## N occupying the oxygen site in underdense a-InGaZnO4 (ρ = 5.53 g cm⁻³), at an O site originally bonded to Zn at 1.82 Å, Ga at 1.90 Å, In at 2.21 Å, In at 2.49 Å
r2SCAN meta-GGA results
remark: a learned potential made the glass; not checked against measurements, and a related check on crystals missed; the RPA puts such levels lower in energy; one site in one model
(+1/-1) level's depth below the conduction band minimum: 1.23 eV